Computed values

CuBa$_{2}$TeO$_{6}$ (C2/m) by r2SCAN+U (remark: the highest polar mode's) → TO phonon frequency at Γ 711 1/cm
PtSe2 (P-3m1) by r2SCAN0 (remark: it relaxed far from the starting structure; the highest polar mode's) → TO phonon frequency at Γ 248 1/cm
pyrochlore Zr$_{2}$Nd$_{2}$O$_{7}$ by PBEsol (remark: the highest polar mode's) → TO phonon frequency at Γ 490 1/cm
rock-salt RbI (Fm-3m) by B3LYP → TO phonon frequency at Γ 62.1 1/cm [experiment: zone-centre TO phonon 74.3 cm⁻¹ (rock-salt)]
MnBaO$_{3}$ (P6$_{3}$mc) by r2SCAN+D3 (remark: the highest polar mode's) → TO phonon frequency at Γ 616 1/cm
rock-salt YbS (Fm-3m) by HSE06+D3 → TO phonon frequency at Γ 209 1/cm [experiment: zone-centre TO phonon 195 cm⁻¹ (300 K)]
B1 YbTe by HSE06 → TO phonon frequency at Γ 103 1/cm [experiment: zone-centre TO phonon 98 cm⁻¹ (IR)]
KCl by HSE06+D3 → TO phonon frequency at Γ 155 1/cm [experiment: zone-centre TO phonon 142 cm⁻¹ (infrared reflectivity oscillator fit)]
rock salt LiH by rev-vdW-DF2 → TO phonon frequency at Γ 581 1/cm [experiment: zone-centre TO phonon 584 cm⁻¹ (table mostly at 300 K)]
rock salt MnO (Fm-3m) by BLYP → TO phonon frequency at Γ 141 1/cm [experiment: zone-centre TO phonon 262 cm⁻¹ (main resonance of two-oscillator fit, IR reflectivity oscillator fit)]
rock salt KI by SCAN → TO phonon frequency at Γ 103 1/cm [experiment: zone-centre TO phonon 102 cm⁻¹ (NaCl type)]
chalcostibite CuSbS$_{2}$ by r²SCAN (remark: the highest polar mode's) → TO phonon frequency at Γ 340 1/cm
rock salt RbBr (Fm-3m) by r2SCANh → TO phonon frequency at Γ 87.9 1/cm [experiment: zone-centre TO phonon 88 cm⁻¹ (infrared reflectivity oscillator fit)]
Fe$_{12}$SrO$_{19}$ (P6$_{3}$/mmc) by r2SCAN+D4 (remark: the highest polar mode's) → TO phonon frequency at Γ 670 1/cm
CsCl-type TlBr by optB88-vdW → TO phonon frequency at Γ 41.3 1/cm [experiment: zone-centre TO phonon 43 cm⁻¹ (table mostly at 300 K)]
rock-salt RbCl (Fm-3m) by LAK → TO phonon frequency at Γ 132 1/cm [experiment: zone-centre TO phonon 119 cm⁻¹ (far-infrared spectroscopy)]
brucite MgO$_{2}$H$_{2}$ (P-3m1) by r2SCAN0 (remark: the highest polar mode's) → TO phonon frequency at Γ 3959 1/cm
zinc-blende HgSe (F-43m) by HSE06 → TO phonon frequency at Γ 119 1/cm [experiment: zone-centre TO phonon 121 cm⁻¹ (cubic)]
beta-MnS by revPBE+D3 (remark: D3 may have made this false) → TO phonon frequency at Γ 320 1/cm
NaCl by HSEsol → TO phonon frequency at Γ 169 1/cm [experiment: zone-centre TO phonon 164 cm⁻¹ (cubic)]
rock salt SrSe by SCAN → TO phonon frequency at Γ 141 1/cm [experiment: zone-centre TO phonon 141 cm⁻¹]
ZnSe by r2SCANh → TO phonon frequency at Γ 205 1/cm [experiment: zone-centre TO phonon 208 cm⁻¹ (cubic, bulk)]
cubic Co$_{3}$O$_{4}$ by B3LYP (remark: the highest polar mode's) → TO phonon frequency at Γ 655 1/cm
wurtzite ZnO (P63mc) by r2SCAN+D4 (remark: the highest polar mode's) → TO phonon frequency at Γ 405 1/cm [experiment: zone-centre TO phonon 380 cm⁻¹ (wurtzite, A1, bulk, Raman)]
NiO (Fm-3m) by LDA → TO phonon frequency at Γ 371 1/cm [experiment: zone-centre TO phonon 400 cm⁻¹ (298 K, green NiO, infrared)]
tetragonal BiOBr by PBEsol (remark: the highest polar mode's) → TO phonon frequency at Γ 461 1/cm
KNb3O8 (Cmcm) by r2SCAN+D3 (remark: the highest polar mode's) → TO phonon frequency at Γ 999 1/cm
stibnite Sb2S3 (Pnma) by r²SCAN (remark: the highest polar mode's) → TO phonon frequency at Γ 347 1/cm
MnTbO$_{3}$ (Pnma) by BLYP (remark: the highest polar mode's) → TO phonon frequency at Γ 532 1/cm
Nb$_{6}$K$_{4}$O$_{17}$ (Pna2$_{1}$) by BLYP (remark: the highest polar mode's) → TO phonon frequency at Γ 870 1/cm
delafossite CuLaO$_{2}$ (R-3m) by revPBE (remark: the highest polar mode's) → TO phonon frequency at Γ 566 1/cm
MgO (Fm-3m) by PET-OMat, harmonic, on a structure that the potential relaxed and DFT didn't → TO phonon frequency at Γ 370 1/cm [experiment: zone-centre TO phonon 12.05 THz]